Calculated properties

alpha-quartz GeO2 (space group P3121, no. 152), nitrogen-hydrogen pair (N_O–H_i), charge +1, spin 1/2, about C1 symmetry, nucleus: H with 1 N at 1.04 Å, part of the defect, 1.04 Å from the atom with the most spin; DFT-HSE06; smallest-magnitude principal value of the ¹H hyperfine tensor: -0.75 MHz; ¹H hyperfine parameter A_2 (principal values ordered by magnitude): -68.8 MHz; strongest principal component of the ¹H hyperfine interaction: -109 MHz
MgO (space group Fm-3m), Al on Mg's site next to interstitial H, charge +1, spin 1/2, about Cs symmetry, nucleus: H with 4 Mg at 1.84 to 1.91 Å and 4 O at 1.91 to 1.98 Å, part of the defect and with the most spin; DFT-HSE06 (remark: this charge is never the stable one); smallest-magnitude principal value of the ¹H hyperfine tensor: 1193 MHz; ¹H hyperfine parameter A_2 (principal values ordered by magnitude): 1193 MHz; strongest principal component of the ¹H hyperfine interaction: 1198 MHz